With HSE, we obtain for an O vacancy near the interface of amorphous SiO2 on β-Ga2O3(010) (0.8 Å into the β-Ga2O3 from interface 1, at a site bonded to 2 Ga + 1 Si) (remark: one site in one model; a metastable level; this method missed its lab check) a defect transition energy (+1/0) measured upward from the top of the β-Ga2O3 valence band of 2.86 eV, a transition level below conduction band of β-Ga2O3 (+1/0) of 1.33 eV, an ε(+1/0) − E_VBM, a-SiO2 of 3.39 eV and an Ec − E(+1/0), amorphous SiO2 of 4.08 eV.